Computed values

Task: estimate the DD-RSH-CAM result for a cerium-on-scandium substitution (CeSc) in ScAl$_{7}$N$_{8}$ (Cm) (an ordered alloy) (remark: this charge state isn't settled).
Answer: distance between Ce and its nearest neighbor N in the +2 charge state 2.09 Å and off-center displacement of Ce (charge state +2) 0.14 Å